Simulation summary

According to r2SCAN meta-GGA, B_Si substitutional defect at a 90° Shockley partial with C core in cubic silicon carbide in F-43m (Burgers vector 1/6⟨112⟩, line along ⟨110⟩, glide plane (111), core structure: glide set, with the double-period reconstruction, one defect per 12.3 Å of line) (remark: not checked against measurements) has a Fermi level above the bulk VBM at which the defect at the core changes between charge states +1 and 0 of 0.56 eV, a Fermi level above the bulk VBM at which the defect at the core changes between charge states 0 and -1 of 1.04 eV, a (+1/0) transition level above the bulk valence band maximum for the defect in bulk material of 0.01 eV and a (0/-1) transition level above the bulk valence band maximum for the defect in bulk material of 0.13 eV.
At the r2SCAN meta-GGA level, a Ga atom (bonded to 4 O; 3.07 Å from the defect) at interstitial H (charge +1; as a hydroxyl; nearest metals Ga at 2.3 Å, Ga at 2.4 Å, Ga at 2.7 Å, Ga at 2.9 Å and Ga at 3.1 Å) in non-crystalline Ga-Zn oxide of metal composition Ga:Zn = 5:1 (remark: not checked against measurements; a learned potential made the glass; without the cell's charged background, about 0.2 eV higher per unit of positive charge; with the core hole its sign may differ) shows a Ga 1s BE shift (initial state only) vs. mean Ga BE of the defect-free film of -0.03 eV and a ΔE_B(Ga 1s, initial state) with respect to the same site in the defect-free cell of -0.04 eV.
According to RPBE ΔSCF on r²SCAN+rVV10 geometries, a Br atom (bonded to Si) of intact adsorbed SiBr4 on p(2×2)-O/Ir(111) (0.25 ML, fcc hollow) (coverage 0.98 × 10¹⁴ cm⁻²) (remark: not checked against measurements; at best metastable, as a reacted form is lower) has a Br 3d5/2 BE shift (after adding the work function of the surface without adsorbates, reference: Br attached to Si in SiBr4 vapor) of -1.96 eV.
According to r²SCAN+rVV10//rev-vdW-DF2, the reaction Zr(N(CH3)2)3(Cp)* → Zr(cyclo[CCHCHCHCH])(N(CH3)2)3* + H* on Al-terminated D023-ZrAl3(110) (remark: this method puts whole depositions too far uphill) has a reaction energy for separately adsorbed reactants and products of -0.48 eV.